Simulation summary

compound  space group  theory  result
ScTe  Fm$\bar{3}$m, #225  DFT (PBEsol)  average DOS within approximately ±0.2 eV of the Fermi level 0.715 states/eV per atom; average Fermi velocity 5.818 10⁵ m/s; total energy with respect to the NiAs structure type 70.47 meV atom⁻¹
Ca$_5$As$_3$H  P6$_3$/mcm, #193  GLLB-SC  conduction-band effective mass 1.01 m_e